We ran r2SCAN+rVV10 on a shorted capacitor of polar (Pca21) Hf0.5Zr0.5O2 (001) between Ti-ended TiN(111) electrodes (8 cation planes thick, ordered alloy, rock-salt TiN strained to fit the film, abrupt single-domain model, polarization counted from cubic fluorite, polarized from bottom to top, with one O vacancy in the outermost layer at the top interface, one per 79 Å², neutral cell) (remark: not checked against measurements; the film became distorted at an interface) and found that its distance from the emptied site to the nearest O (after relaxation) is 2.29 Å and its distance from the emptied site to the nearest Hf (after relaxation) is 1.91 Å.